First-principles data

DFT-LDA gives a bilayer of WSSe (Se-W-S from the bottom) on MoSSe (S-Mo-Se from the bottom) in AbA CbC stacking (sites lettered from the bottom, anions in capitals, strained to a common lattice) (remark: not checked against measurements) a computed band gap of 1.4 eV.
r2SCAN+rVV10 predicts that LaScO3 (perovskite) ((001) film at +2% biaxial strain, space group P21/m) (remark: not checked against measurements) has a computed band gap of 4.5 eV.
HSE06 on r2SCAN+rVV10 geometries gives Gd-doped antipolar orthorhombic Pbca Hf0.5Zr0.5O2 with 6.25% Gd on the cation sites and 1.56% charge-compensating O vacancies on the O sites (clamped to the polar phase's (111) plane at +3% biaxial strain, in its own lowest orientation, one quasi-random Hf15Zr15Gd2O63 cell) (remark: not checked against measurements; 4f levels left out) a computed band gap (counting any defect levels) of 5.5 eV.
HSE06 on r2SCAN+rVV10 geometries gives layered hexagonal (held flat) Al0.75Sc0.25N with B on 4.17% of the cation sites (stress-free, one quasi-random Al34Sc12B2N48 cell) (remark: this method missed its lab check) a computed band gap (counting any defect levels) of 2.8 eV.
HSE06 on r2SCAN+rVV10 geometries gives La-doped wurtzite AlN with La on 8.33% of cation sites ((0001) film at 0% biaxial strain, one quasi-random Al44La4N48 cell) (remark: this method missed its lab check) a computed band gap (counting any defect levels) of 4.2 eV.
HSE06 on r2SCAN+rVV10 geometries predicts that rock salt-type GaN:Sb (8.33% of cations) (stress-free, one quasi-random Ga44Sb4N48 cell) (remark: this method missed its lab check; a structure has almost no gap, so the k-mesh may be too coarse) has a computed band gap (counting any defect levels) of 0.4 eV.
r2SCAN+rVV10 gives zinc blende Al0.67Sc0.33N with P on 8.33% of the anion sites (stress-free, one quasi-random Al32Sc16P4N44 cell) (remark: the same calculation in HSE06 missed its lab check) a computed band gap (counting any defect levels) of 2.0 eV.
HSE06 on r2SCAN+rVV10 geometries gives polar orthorhombic (Pca21) HfO2 with Zr on 25% of the cation sites, with the dopants filling adjacent cation planes in turn, normal to the polar phase's a axis (stress-free, Hf24Zr8O64 cell, uniform polarization reversal with the polar and spacer layers swapping roles) (remark: another path to the same state is lower) a computed band gap (at the transition state) of 6.4 eV.
hybrid DFT (HSE06) gives wurtzite AlN co-doped with Ga (4.17% of cation sites) and La (4.17% of cation sites) (stress-free, one quasi-random Al44Ga2La2N48 cell) (remark: this method missed its lab check) a computed band gap (counting any defect levels) of 4.6 eV.
HSE06 on r2SCAN+rVV10 geometries predicts that zinc blende Al0.83Sc0.17N doped with 16.7% In on the cation sites (stress-free, one quasi-random Al32Sc8In8N48 cell) (remark: this method missed its lab check) has a computed band gap (counting any defect levels) of 3.9 eV.
HSE06 on r2SCAN+rVV10 geometries gives a 5-layer stack of BN in Ab Bc Ab Ca Ab stacking (sites lettered from the bottom, anions in capitals) (remark: not checked against measurements) a computed band gap of 5.6 eV.
DFT (PBEsol) gives wurtzite AlN co-doped with Ca (16.7% of cation sites) and Ti (16.7% of cation sites) ((0001) film at -1% biaxial strain, one quasi-random Al32Ca8Ti8N48 cell) (remark: the same calculation in HSE06 missed its lab check) a computed band gap (counting any defect levels) of 1.4 eV.